Simulation summary

thermal (plasma-free) ALD of Ru on Ru(10$\bar{1}$5), RuO$_{4}$ + SiH$_{4}$ chemistry, doses: 10 Pa for 2 s then 100 Pa for 10 s, with 5 s purges by a mean-field microkinetic model on rev-vdW-DF2 (worse than guessing on published processes) (remark: this model missed its lab check; every site acts as a step edge in the model; saturation is unsure, as dense layers rebuild the surface; no growth of Ru, with solid SiO2 favoured; that may be false, as this functional puts deposition too far uphill; the precursor alone deposits more if its residues can form a compound) => net growth per cycle (GPC) of Ru at 400 °C 0.023 atoms/nm²